{"compound": "Mn5 V3", "space_group": "Cmmm", "method": "r2SCAN meta-GGA", "electrons per atom (filled shells, V 3d)": 3.9, "band centre from the Fermi level (filled shells, V 3d) [eV]": -1.84, "electrons per atom (filled shells, Mn 3d)": 5.7, "band centre from the Fermi level (filled shells, Mn 3d) [eV]": -2.70}